Calculated properties

| formula | space group | case | functional | remark | result |
|---|---|---|---|---|---|
| layer of adsorbed PF₃ on Ni/Si-terminated NiSi(010) (lattice parameters b < a < c) | - | 1.16 nm² cell | RPBE//rev-vdW-DF2 | not checked against measurements; the surface itself rearranges | mean adsorption energy (per adsorbate, negative for favorable adsorption) at a surface density of 4.3 nm⁻² -0.33 eV; mean adsorption energy (per adsorbate, negative for favorable adsorption) at a surface density of 5.2 nm⁻² -0.19 eV |
| the reaction SiF2* → SiF* + F* on Si-terminated C49-TiSi2(021) (axes a < c < b) | - | - | RPBE//rev-vdW-DF2 | - | forward barrier Ea,fwd, referenced to the adsorbed reactant 0.85 eV; energy of the activated complex relative to the reactant in the gas phase -0.67 eV |
| the gas-phase ion-pair formation e⁻ + WH2Cl4 → WH2Cl3⁺ + Cl⁻ + e⁻ | - | - | CCSD(T)//ωB97X-D3(BJ) | not checked against measurements | thermochemical threshold Eth(0 K) 7.37 eV |
| aqueous cleavage of the Si-O bond of Si(CH2NH2)(OH)2-OSiH3 (a cluster model of a low-k film or a silane's monolayer) by water | - | 3 further explicit waters, in pure water, associative path | ωB97M-V/SMD//B3LYP-D4 | this method missed its lab check | free energy of the pre-reaction complex with respect to the isolated reactants at 25 °C -20.5 kJ mol⁻¹; ΔG at 25 °C from the separated reactants to the first transition state (Si–O bond formation with hydrogen transfer) 30.7 kJ mol⁻¹; Gibbs energy of the addition intermediate at 25 °C measured from the isolated reactants -5.7 kJ mol⁻¹; ΔG of TS2 vs. separated reactants (Si–O cleavage, 25 °C) 20.3 kJ mol⁻¹; relative Gibbs energy of the post-reaction complex (25 °C, separated reactants as zero) -14.3 kJ mol⁻¹ |
| gaseous Ge(OH)(Me-amd) | - | name: (N,N'-dimethylacetamidinato)(hydroxo)germanium | B2GP-PLYP-D3(BJ)//ωB97X-D3(BJ) | not checked against measurements | IE_v 8.19 eV; adiabatic IE 7.49 eV; adiabatic electron affinity (rearranged anion) 0.00 eV; VDE of the anion after isomerisation 0.95 eV |
| sublimation reaction 1/2 Ga₂Cl₄H₂(s) = GaCl₂H(g) | - | molecular crystal, space group C2/c, 2 formula units per primitive cell | rev-vdW-DF2 | this method missed its lab check on differences between like compounds; this functional's sublimation energies depend on the pseudopotentials | static energy of sublimation ΔE_sub, phonons and molecular vibrations excluded 87.8 kJ mol⁻¹; Δ_subH at 298 K 82.4 kJ mol⁻¹ |
| amorphous InGaZnO4 of low density (5.53 g/cm³) | - | O atom (bonded to 1 In, 1 Ga and 1 Zn; to 1 Ga and 2 Zn without the defect; 3.98 Å from the defect) at interstitial H (charge +1; as a hydroxyl; nearest metals In at 2.6 Å, In at 2.6 Å, In at 2.7 Å, Ga at 2.8 Å and Ga at 2.8 Å) | DFT (r2SCAN) | such values missed their lab check; a learned potential made the glass; includes a lasting rearrangement of the glass | C_Q(¹⁷O) 5.41 MHz; η (EFG) 0.73 |
| otherwise H-covered Si(001)-2×1 | - | band of the Si-B stretch of BH2 bonded to Ge and Si (mixed with the skeletal bend at Ge bonded to B and two Si; motion of the slab's own bonds; one mode per cell) at the reacting site after the step BH3(g) → BH2* + H* (at the two atoms of one dimer (bare Si and bare Ge)), 2.4 nm² cell | rev-vdW-DF2 | not checked against measurements; the product may have lower forms | integrated IR absorption intensity per cell, polarised along the surface normal 0.7 km/mol |
| hydroxylated α-cristobalite SiO₂(101) with 4.9 single silanols per nm² | - | reaction Hf-O-H* + SiCl4 → Hf-O-SiCl3* + HCl (next cycle's ligand exchange; following O-H* + HfCl4 → O-HfCl3* + HCl and then O-HfCl3* + H2O → O-HfCl2(OH)* + HCl and then O-HfCl2(OH)* + H2O → O-HfCl(OH)2* + HCl and then O-HfCl(OH)2* + H2O → O-Hf(OH)3* + HCl; the grafted Hf is bonded to one O and one OH of the surface), 1.63 nm² cell | r2SCAN+rVV10 | - | zero-point correction to the activation barrier (from an intermediate) -0.12 eV; ZPE contribution to the saddle-point energy relative to the separated reactants 0.03 eV; ΔZPE_ads before reaction 0.06 eV; ZPE contribution to the overall reaction energy, with reactants and products both at infinite separation -0.10 eV |
| amorphous Si₃N₄, surface groups: 4.3 NH₂/nm² + 4.3 NH/nm² | - | reaction [C5H9O2]* + Ru(tmm)(CO)3 → [C5H9O2]Ru(tmm)(CO)2* + CO (Ru(tmm)(CO)3 = tricarbonyl(trimethylenemethane)ruthenium) at a full inhibitor layer of pivalic acid (bound by tBuCOOH + NH2* → C5H9O2* + NH3; 3.4 per nm²), less one molecule per cell,, 1.16 nm² cell | ωB97M-V//r2SCAN+rVV10 | not checked against measurements; its edge-sharing tetrahedra may be unusually reactive; one patch of a glass that a learned potential made; the slab has a lower form | transition-state energy referenced to the reactants at infinite separation 0.90 eV; activation barrier relative to the adsorbed state 1.72 eV; reaction energy from the separated reactants to the adsorbed products 0.60 eV; reaction energy including product desorption, relative to the separated reactants 0.62 eV |
| amorphous Ta₂O₅ with 4.7×10¹⁴ OH/cm² | - | reaction O-H* + HfCp2Me2 → O-Hf(C5H5)Me2* + CpH (HfCp2Me2 = bis(cyclopentadienyl)dimethylhafnium), 1.27 nm² cell, gas at 10 Pa | transition-state theory on HSE06-D3(BJ)//r2SCAN+rVV10 | r2SCAN+rVV10 missed its lab check on sticking probabilities; one patch of a glass that a learned potential made; the slab has a lower form; with estimated vibrations | log10 of the site-normalised net rate (s⁻¹) at 150 °C, parallel reactions not considered -4.6; log10 of the site-normalised net rate (s⁻¹) at 250 °C, parallel reactions not considered -2.1; log10 of the site-normalised net rate (s⁻¹) at 350 °C, parallel reactions not considered -2.0; log10 of the site-normalised net rate (s⁻¹) at 450 °C, parallel reactions not considered -2.1 |
| homogeneous gas reaction in which MoO₂Br₂ and SiH(CH₃)₃ swap ligands to yield MoH(O)₂Br and SiBr(CH₃)₃ | - | - | ωB97X-D3(BJ) | - | distance between the Mo and Br atoms of the reacting bond in the first reactant 2.38 angstrom; BO_Mayer(Mo–Br) of the reacting bond in reactant 1 1.03; Mo partial charge in the first reactant (Hirshfeld scheme) 0.83 e; Si–H bond length (reacting bond, second reactant) 1.49 angstrom; Mayer bond order of the second reactant's reacting silicon–hydrogen bond 0.94; Si Hirshfeld charge (reactant 2) 0.36 e |
| a-SiCN:H (39 at.% H, Si₃₆N₂₂C₂₈H₅₄) | - | reaction Si-CH3 + HBr → Si-Br + CH4 of one molecule with one Si-CH3 bond, at one 1.88 Å bond picked for a low transition state, with the attacked Si bonded to 1 N and 3 C, and the leaving C to 3 H and 1 Si at angles of 106°, 112° and 116° to the bond | r2SCAN+rVV10 | not checked against measurements; the glass is a bond-switching model | E(pre-reaction complex) − E(empty glass) − E(free molecule) 0.08 eV |
| wurtzite aluminum nitride | P6₃mc | complex of a missing Al atom and O substituting for N, charge +1, spin 3/2, about Cs symmetry, nucleus: O with 3 Al at 1.83 to 1.84 Å, part of the defect, 3.49 Å from the atom with the most spin | DD-PBE0 on HSE06 geometries | a state with opposed spins is lower; the ground state is unsure | ¹⁷O Fermi contact term -0.95 MHz; anisotropic part b of the ¹⁷O hyperfine interaction (A∥ = a_iso + 2b) -0.71 MHz; ¹⁷O quadrupole coupling constant 2.91 MHz; net unpaired spin inside the atomic Voronoi polyhedron 0.014 electrons |
| the reaction Cu(hfac)2* + H* → Cu(hfac)* + Hhfac* on Al-terminated θ-CuAl2(001) | - | Hhfac: hexafluoroacetylacetone (enol), hfac: hexafluoroacetylacetonate | optB88-vdW//rev-vdW-DF2 | this method puts whole depositions too far uphill | surface reaction energy ΔE, each adsorbate in its own cell -0.54 eV |
| gas-phase ion-pair formation e⁻ + MeOCH2CH2OMe → CH3OCH2CH2⁺ (rearranged) + OCH3⁻ + e⁻ | - | parent molecule: 1,2-dimethoxyethane | CCSD(T)//ωB97X-D3(BJ) | not checked against measurements | thermochemical threshold Eth(0 K) 8.04 eV |
| TiN (100), bare | - | reaction MoO2Cl2 → MoO2Cl* + Cl* at a full inhibitor layer of butylphosphonic acid (bound by BuPO3H2 → PC4H10O3* + ½ H2; 5.6 per nm²), 1.78 nm² cell, gas at 10 Pa | transition-state theory on r2SCAN+rVV10 | not checked against measurements; from a constrained structure, not a true saddle; its electronic state is in doubt; with estimated vibrations | log10 A (s⁻¹), reaction from the adsorbed state, 400 °C 10.5; log10(k/s⁻¹) from the adsorbed state at 400 °C -35.6 |
| HfO2/SiO2 on Si0.75Ge0.25(001) strained to Si | - | O atom (bonded to 1 Si at 1.60 Å and 2 Hf at 2.09 to 2.23 Å; 0.1 Å into the amorphous HfO2 from the SiO2/HfO2 interface nearest the channel's lower face) in a stack | r2SCAN ΔSCF on HSE06 geometries | atoms' shifts narrowly missed their lab check; one small model of the interface; the alloy is an ordered stand-in; includes this model's interface dipole | O 1s binding energy shift with respect to the average peak position within the amorphous SiO₂ on the upper surface of the channel -0.52 eV |
| molybdenum (Mo) | Im3̄m | freestanding NW (wire axis ∥ [111], D = 0.6 nm), 5 atoms per repeat | DFT (r2SCAN) | - | N_broken/N_bulk for bonds no longer than 3.28 Å in the ideal cut 46 %; fraction of undercoordinated atoms in the ideal bulk-cut structure 100 % |
| the third transition state in the aqueous cleavage of the Ge-Ge bond of Ge(GeH3)F2-GeH3 (a cluster model of germanium) by OH⁻ | - | 3 further explicit waters, etchant at 1 mol/L, associative path; at this point: H transfer | B3LYP-D4/C-PCM | - | distance between the central Ge and the leaving Ge 4.261 angstrom; imaginary frequency magnitude 1285 cm⁻¹ |
| an extra Pt atom in amorphous WN | - | relaxed from the largest voids, mean over sites | DFT (r2SCAN) | this method missed its lab check; a learned potential made the glass; some hops don't start from their lowest state; the glass settled further at some sites; other atoms move most in some hops; single hops understate the barrier to diffusion | minimum single-hop barrier 1.70 eV; transition-state solution energy for the easiest hop, relative to bulk platinum 2.54 eV |
| WO2 adsorbed on W(110) | - | - | optB88-vdW//rev-vdW-DF2 | the same calculation in rev-vdW-DF2 missed its lab check on binding energies | harmonic ΔG_ads at 200 °C, 10 Pa -4.97 eV; harmonic ΔG_ads at 300 °C, 10 Pa -4.69 eV; harmonic ΔG_ads at 400 °C, 10 Pa -4.41 eV |
| molybdenum phosphide (MoP) | P6̄m2 | vacancy-assisted Al migration, on P's site, paired with a vacancy of P, rich limits set by the pure elements or spontaneous vacancies, ignoring other compounds | DFT (r2SCAN) | this method missed its lab check; diffusion in real samples may be far faster | Ea for diffusion, equilibrium cv, Mo-rich 3.76 eV; Ea for diffusion, equilibrium cv, P-rich 5.17 eV |
| (2×2) phase of fcc-site O on Ir(111) at 1/4 ML coverage | - | C atom (bonded to 3 H and C) of intact adsorbed EtSH, coverage 0.98 per nm² | RPBE ΔSCF on r2SCAN+rVV10 geometries | its lab check passed, but had no case like this; the hole is probably overscreened in this small cell | C 1s BE (vs. EF, one-point calibration to experiment) 285.33 eV |